CoSe [Fm-3m], at 3 gigapascals by SevenNet-0 (machine-learned potential) → enthalpy with the P63/mmc phase taken as zero 273.0 meV atom⁻¹
rock-salt GaP, at 1.5 gigapascals by revTPSS (remark: doubtful: it includes the strain energy of another functional's geometry) → enthalpy with the P63/mmc phase taken as zero -195.1 meV atom⁻¹
stishovite (SiO2) [P42/mnm], at 4 GPa by r2SCAN (remark: doubtful) → enthalpy with the P63/mmc phase taken as zero -103.2 meV atom⁻¹
CsCl-type IRb [Pm-3m], at 1 gigapascals by TPSS (remark: doubtful: it includes the strain energy of another functional's geometry) → enthalpy with the P63/mmc phase taken as zero -17.74 meV atom⁻¹